Formula & System & Theory & Remark & A$_{iso}$(C-13) at the site of maximum spin density, q = -1 [MHz] \\
\hline
SiO$_2$/4H-SiC(1-100) interface with one nearby Si atom replaced by C & layer: amorphous SiO$_2$, distance from interface 1: 0.3 Å, bonded atoms: 1 C + 3 O & HSE06 & one site in one model; involves a charge that breaks a bond of the interface's own; this method missed its lab check & 156.3 \\